DFT results

Calculations on monoclinic Sn2MnSr2O8 in #12 with r2SCAN+U yield an electron DOS effective mass of 6.0 m₀, an effective density of states for electrons at T = 300 K of 3.7e+20 cm⁻³, an energy difference from the first conduction band to the next with the same spin of 0.17 eV, a hole effective mass m_p* of 3.7 m₀, a hole density-of-states effective mass of 5.9 m₀ and a N_V (300 K) of 3.6e+20 cm⁻³.